DFT results

Within PBE+D3, a two-dimensional structure of GaAs is found to have a lowest optical phonon frequency at Γ (imaginary shown as negative) of -140.8 cm-1.